| Compound | Symmetry | System | Functional | Remark | ¹⁷⁷Hf HFC principal value Aii (lowest in magnitude) [MHz] | ¹⁷⁷Hf principal hyperfine coupling constant (middle by magnitude) [MHz] | ¹⁷⁷Hf principal hyperfine coupling constant (largest in magnitude) [MHz] |
|---|---|---|---|---|---|---|---|
| monoclinic HfO2 | P21/c | W on Hf's site next to a vacancy of O, charge -1, spin 3/2, on the O site with 3 Hf at a mean 2.08 Å, about C1 symmetry, nucleus: Hf with 7 O at 2.07 to 2.27 Å, 3.51 Å from the atom with the most spin | HSE06 | hardly checked against measurements for such a metal; the isotropic part lacks core polarization | 3.34 | 3.66 | 4.42 |
| monoclinic ZrO2 | #14 | Hf at the Zr position complexed with Ti at the Zr position, charge -1, spin 1/2, about C1 symmetry, nucleus: Hf with 7 O at 2.07 to 2.26 Å, part of the defect, 3.43 Å from the atom with the most spin | HSE06 | hardly checked against measurements for such a metal; the isotropic part lacks core polarization | -0.21 | -0.37 | -0.42 |